transition-state theory on r2SCAN+rVV10 (no better than guessing on published processes) run on clean Ru(0001) vs. a-Si3N4, σ(NH2) = 4.3 nm⁻², σ(NH) = 4.3 nm⁻², initial uptake of tetrakis(dimethylamido)titanium after the inhibitor acetylacetone (enol) (100 Pa; a layer with a one-molecule gap in each cell wherever it stays), partial pressure of the precursor: 10 Pa (remark: this method missed its lab check on sticking probabilities; first steps on ideal surfaces, not a film's selectivity; one patch of a glass that a learned potential made; the slab has a lower form; this approach missed its lab check on selectivity; uptake on Ru(0001) may be too high) finished: decadic logarithm of the uptake rate ratio r(Ru(0001))/r(Si3N4) at 150 °C = 3.3, decadic logarithm of the uptake rate ratio r(Ru(0001))/r(Si3N4) at 250 °C = 3.8, decadic logarithm of the uptake rate ratio r(Ru(0001))/r(Si3N4) at 350 °C = 3.0